Simulation summary

H2* → 2 H* on Me-amd-precovered Ru(10-15) (2.4 Me-amd nm⁻²), 1.69 nm² cell, Me-amd: N,N'-dimethylacetamidinate; rev-vdW-DF2 (remark: this method missed its lab check on clean surfaces' barriers; an adsorbed state may be short-lived; it may split as it lands); E_TS − E_IS, with the adsorbed reactant as initial state: 0.28 eV
reaction Rh(cod)(Cp)* → Rh(cod)* + (Cp)* on Rh(100), cod: 1,5-cyclooctadiene; optB88-vdW//rev-vdW-DF2 (remark: the same calculation in rev-vdW-DF2 missed its lab check; the path may rise further; only an estimate, as no saddle converged); E_TS − E_IS, with the adsorbed reactant as initial state: 0.70 eV; transition-state energy referenced to the vapour-phase reactant: -1.25 eV